Calculated properties

Compound & Symmetry & Functional & Result & observed \\
\hline
rhombohedral MgZnSn$_2$O$_6$ & R3 & rigid-ion Morse (force field) & elastic tensor component C$_{44}$ 47.23 GPa; Poisson's ratio (Hill) 0.312; speed of sound (longitudinal, polycrystalline) 6.159 km/s; polycrystalline shear wave velocity 3.222 km/s; θ$_D$^el 477.7 K & - \\
Ga2Al2AsSb3 & R3m & PET-OMat-S (machine-learned potential) & elastic tensor component C$_{44}$ 26.54 GPa; Poisson's ratio (Hill) 0.247; Vickers hardness H$_V$ from an empirical formula 4.582 GPa; speed of sound (longitudinal, polycrystalline) 4.420 km/s; polycrystalline shear wave velocity 2.560 km/s; θ$_D$^el 277.3 K & - \\
fcc Pd & - & r²SCAN+rVV10 & elastic tensor component C$_{44}$ 68.47 GPa; Poisson's ratio (Hill) 0.392; speed of sound (longitudinal, polycrystalline) 4.628 km/s; polycrystalline shear wave velocity 1.950 km/s; θ$_D$^el 267.9 K & C44 = 71.37 GPa (single crystal, 293 K, ultrasonic), Poisson's ratio = 0.39 (fcc, 298 K, annealed), longitudinal speed of sound = 4540 m/s (fcc, 293 K), transverse speed of sound = 1900 m/s (fcc), Debye temperature = 274 K (bulk value) \\
CsCl-type NiGa & - & GGA-PBE & elastic tensor component C$_{44}$ 79.67 GPa; Poisson's ratio (Hill) 0.375 & - \\
hexagonal Nb$_3$Co$_3$Ge$_2$Si & P-62m & PET-OMat-S (machine-learned potential) & elastic tensor component C$_{44}$ 120.0 GPa; Poisson's ratio (Hill) 0.301; speed of sound (longitudinal, polycrystalline) 6.070 km/s; polycrystalline shear wave velocity 3.238 km/s; θ$_D$^el 445.7 K & - \\
trigonal PbSi$_4$C$_5$ & P3m1 & PET-OMAD-S (machine-learned potential) & elastic tensor component C$_{44}$ 100.0 GPa & - \\
NaLiBr2 & P4/mmm & PET-MAD-S 1.6 (machine-learned potential) & elastic tensor component C$_{44}$ 12.91 GPa; Poisson's ratio (Hill) 0.247; speed of sound (longitudinal, polycrystalline) 3.641 km/s; polycrystalline shear wave velocity 2.110 km/s; θ$_D$^el 242.7 K & - \\
hexagonal K$_3$Sb & - & PET-OMAD-S (machine-learned potential) & elastic tensor component C$_{44}$ 4.50 GPa; Poisson's ratio (Hill) 0.277; speed of sound (longitudinal, polycrystalline) 2.966 km/s; polycrystalline shear wave velocity 1.647 km/s; θ$_D$^el 157.5 K & - \\